Computed values

* surface reaction Ir(CH2CHCH2)(CO)3_ads → Ir(CH2CHCH2)(CO)2_ads + CO_ads over Ir(100): rev-vdW-DF2 (remark: it probably has a faster way to split) length of the breaking Ir-C bond in the transition state 2.50 angstrom, magnitude of the TS imaginary frequency with the slab atoms held fixed 112 cm⁻¹, transition-state net Bader charge of the adsorbate -0.26 e, ZPE correction to E_a,fwd -0.03 eV